First-principles data

Al3PAs2 [Imm2, no. 44] by PET-MAD-S 1.6 (machine-learned potential) => formation energy -0.7 eV/atom
lead magnesium sulfide Pb4MgS5 [R-3m, no. 166] by HISS => lowest optical phonon at the zone centre (negative if imaginary) 31.24 cm⁻¹
LaBrClI [Pm, no. 6] by LDA (VWN) => theoretical band gap 2.5 eV
Mg2CuSn [P4/mmm] by PBEsol => lowest optical phonon at the zone centre (negative if imaginary) 73.85 cm⁻¹, resistivity from phonons at 300 K (in the basal plane) 7.097 μΩ cm, resistivity from phonons at 300 K (along c) 9.237 μΩ cm, electron-phonon coupling constant λ 0.479, electrons' mean free path at 300 K 11.45 nm
Mo2Si3C5 [R3m], -1.5% uniaxial strain along [0001] by PBEsol+DMFT => largest lasting moment of a d shell in the paramagnet 0.193 μB, largest instantaneous moment of a d shell 1.750 μB, mass enhancement of the quasiparticles 1.131
Y2Ni2Al intermetallic [Immm, no. 71], at the lattice parameters of Er2Ni2Al by SevenNet-l3i5 (machine-learned potential) (remark: without LO-TO splitting) => highest zone-center phonon frequency 293 cm-1
YBr2Cl [P1, no. 1] by rVV10 => bulk modulus 13 GPa
rubidium potassium palladium carbide RbKPdC2 [P3m1, no. 156] by PBEsol => lowest optical phonon at the zone centre (negative if imaginary) 43.03 cm⁻¹
lanthanum bismuth scandium oxide LaBiSc2O6 [R3, no. 146] by r²SCAN => hole mass (harmonic mean over directions) 6.062 m_e
BaCaPd4Zn4 intermetallic [Cmmm, no. 65] by PBEsol => volume 19 Å³/atom
SnGe2As3 [Cm] by r2SCAN+D3(BJ) => mean electron effective mass 0.11 m_e
KScIn2I5Cl [P1, no. 1] by PBEsol => theoretical smallest direct gap 1.779 eV